Simulation summary

We ran HSE06 on a thin (100)-oriented layer of intermetallic MgPt$_{2}$In (about 8 Å thick ({110} on the underlying tetragonal axes)) and found that its vacuum work function is 4.1 eV.
When substitutional selenium on the bromine site in ordered YOBr$_{0.5}$I$_{0.5}$ in P4mm, no. 99 (1 in 4) is calculated with HSE06+D3(BJ), the substitutional energy is 2.6 eV.
When substitutional germanium on the carbon site in niobium gallium carbide MAX phase in P6$_{3}$/mmc, no. 194 (1 in 8) is calculated with PBEsol, the substitutional energy is 4.1 eV.
When intermetallic Ba$_{3}$Ag$_{4}$In$_{2}$ in C2/m, no. 12 is calculated with PET-MAD-S 1.6 (machine-learned potential), the volume is 30 Å3/atom.
When ordered LiTiPtAl$_{0.25}$Ga$_{0.75}$ in I4mm, no. 107 is calculated with HSE06 (remark: doubtful: it includes the strain energy of another functional's geometry), the LiTiPtGa–LiTiPtAl mixing energy (P4/nmm endmembers as reference) is 0.819 meV per atom.
We ran PET-OMAD-S (machine-learned potential) on the (010) surface of lanthanum palladium germanide (La$_{2}$PdGe$_{2}$) in C2/m, no. 12 (6.6 Å film) and found that its E$_{surf}$ is 1.1 J/m2.
We ran r2SCAN on substitutional fluorine on the oxygen site (3-fold site) in MnNa$_{2}$TeO$_{6}$ in R3, no. 146 (1 in 24) and found that its net spin magnetic moment per cell is 13 μB and its maximum spin magnetic moment on a single atom is 3.425 μB.
When substitutional zinc on the palladium site (4-fold site) in zirconium palladium silicide (ZrPd$_{6}$Si$_{4}$) in P-6m2, no. 187 (1 in 18) is calculated with r2SCAN, the electronic DOS in a window of about ±0.4 eV centered on the Fermi energy is 0.355 states/eV per atom.
When a nanosheet of ordered Zr$_{0.75}$Ti$_{0.25}$Te$_{2}$ in R-3m, no. 166 (2 layers) is calculated with r2SCAN+D3(BJ), the vacuum work function is 5.0 eV.
When a neutral Ga vacancy (14-fold site) in CrRh4Ga3 in R-3m (32-atom cell) is calculated with r2SCAN, the electronic DOS in a window of about ±0.4 eV centered on the Fermi energy is 0.459 states/eV per atom, the degree of spin polarisation around E$_{F}$ is 54.30 %, the net spin magnetic moment per cell is 12.18 μB and the maximum spin magnetic moment on a single atom is 2.995 μB.
We ran r2SCAN on an intermetallic Co$_{2}$PdAl$_{3}$(110) slab in P4/mmm, no. 123 (7.9 Å film) and found that its vacuum work function is 4.9 eV.
When FeAl5 in Pmma is calculated with HSE06 (remark: doubtful: it includes the strain energy of another functional's geometry), the heat of formation is 0.0 eV per atom.